DFT results

1T-HfSe₂ in P-3m1, no. 164, -0.5% biaxial strain parallel to (0001) | PBE+D3(BJ) | lowest zone-centre optic mode frequency (negative when imaginary) 93.98 cm-1
Sr2NiReO6 in Fm-3m | SevenNet-l3i5 (machine-learned potential) | lowest zone-centre optic mode frequency (negative when imaginary) -117.0 cm-1
tetragonal KLi₂BN₂ in I4/mmm, no. 139, +1.5% biaxial strain parallel to (110), zero out-of-plane strain | DFT-LDA | lowest zone-centre optic mode frequency (negative when imaginary) 86.87 cm-1 | direction-averaged optical dielectric constant 3.606
tetragonal HfZrC₂ in P4/mmm, no. 123, -3% uniaxial strain parallel to [100] | DFT-LDA | lowest zone-centre optic mode frequency (negative when imaginary) 187.7 cm-1
tetragonal MgZn₃O₄ in P-4m2, no. 115, +1.5% uniaxial strain parallel to [110] | rigid-ion Morse (force field) | lowest zone-centre optic mode frequency (negative when imaginary) 113.0 cm-1
tetragonal NaLaHf₂O₆ in I-42m, no. 121 | SevenNet-l3i5+D3(BJ) (machine-learned potential) | lowest zone-centre optic mode frequency (negative when imaginary) -119.7 cm-1
hexagonal B₂NP in P-6m2, no. 187 | r²SCAN+D3(BJ) | lowest zone-centre optic mode frequency (negative when imaginary) -204.9 cm-1
theta-TaN in P-6m2, +1.6% uniaxial strain along [1-100] | MACE-MPA-0 (machine-learned potential) | lowest zone-centre optic mode frequency (negative when imaginary) 414.6 cm-1
cubic OsPb in P2₁3, no. 198 | r²SCAN | lowest zone-centre optic mode frequency (negative when imaginary) 46.76 cm-1
zinc-blende AlN, -1.6% biaxial strain parallel to (110) | GGA-PBE | lowest zone-centre optic mode frequency (negative when imaginary) 652.5 cm-1 | direction-averaged optical dielectric constant 4.577 | direction-averaged n(0) 2.139; vs measured: unstrained AlN (P63mc): refractive index = 2.11 (at 1550 nm, 300 K); unstrained AlN (zinc blende, F-43m): electronic permittivity = 4.2
rhombohedral CdCl₂ in R-3m, no. 166, +4.5% shear, axes [1-100] and [0001] | r²SCAN+D3(BJ) | lowest zone-centre optic mode frequency (negative when imaginary) 133.3 cm-1
hexagonal VNb₂CN₂ in P-6m2, no. 187 | MACE-MPA-0 (machine-learned potential) | lowest zone-centre optic mode frequency (negative when imaginary) 101.8 cm-1